Calculated properties

Q: What does LDA give for CrMn₃ [No. 221]?
A: The mean atomic volume is 10.3 Å^3/atom.

Task: estimate the PBEsol result for CaLaScCu₆ [No. 191].
Answer: density of states within about 0.4 eV of the Fermi energy 0.616 states/eV per atom

Task: estimate the PBEsol result for Ti₂Cu₃ [No. 129].
Answer: calculated bandgap 0.00 eV

Q: What does SevenNet-l3i5 (machine-learned potential) give for Ta5Nb3 [P4/mmm] (-0.75% biaxial strain in the (001) plane)?
A: The strain energy is 1.073 meV per atom and the mean biaxial stress (tension positive) is -1.252 GPa.

Task: estimate the HSE06 result for Zr₆AlSnC₂ [No. 225].
Answer: calculated bandgap 0.00 eV

Task: estimate the r²SCAN result for NiAg₂CuO₄ [No. 10] (+1% biaxial strain in the (001) plane, other dimensions held).
Answer: calculated bandgap 0.00 eV

Q: What does PBEsol give for CSi3 [P-4m2]?
A: The mean atomic volume is 14.6 Å^3/atom.

Task: estimate the PBEsol result for Sr4NbSb3O14 [Cm] (-2% biaxial strain in the (001) plane).
Answer: mean atomic volume 13.6 Å^3/atom

Q: What does MACE-MPA-0 (machine-learned potential) give for Ag2In2STe3 [C2] (at 1.5 GPa)?
A: The mean atomic volume is 31.3 Å^3/atom.

Q: What does HSE06 give for Rh₄Pt₆NiRu [No. 2]?
A: The net spin moment is 0.84 μB/atom.

Task: estimate the r²SCAN result for ordered In₀.₄Al₀.₆P [No. 160] (-0.75% biaxial strain in the (10-10) plane).
Answer: CBM effective mass 0.36 m_0

Q: What does LDA give for alpha-lithium nitride (remark: doubtful: it includes the strain energy of another functional's geometry)?
A: The energy difference ΔE with respect to the Pm-3m phase is -16.86 meV per atom.

Task: estimate the r²SCAN+D3(BJ) result for Hf₂MoS₆ [No. 148] (at 2 GPa).
Answer: unit-cell edge length a 6.066 angstrom, cell length c 16.90 angstrom, crystal density 5.968 g/cm³, mean nearest-neighbour (NN) spacing 2.470 angstrom and average distance from the Mo site to its 6 nearest neighbors 2.458 angstrom

Q: What does r²SCAN give for InGeP [No. 186] (on the lattice of NaGeP)?
A: The mean nearest-neighbour (NN) spacing is 2.606 angstrom and the average distance from the In site to its 6 nearest neighbors is 3.039 angstrom.

Task: estimate the rVV10 result for HfVS₄ [No. 164].
Answer: density of states within about 0.2 eV of the Fermi energy 0.326 states/eV per atom, spin polarization ratio near the Fermi energy 90.71 %, highest spin magnetic moment among all atomic sites 1.131 μ_B, spin-orbit-induced magnetic anisotropy energy (positive for an easy axis) -0.008 meV per atom, K_u -0.066 MJ/m³ and orbital moment of the most magnetic element -0.014 μ_B

Q: What does optB88-vdW give for Au₃AsSeS₂ [No. 8] (remark: doubtful)?
A: The density of states within about 0.2 eV of the Fermi energy is 0.070 states/eV per atom.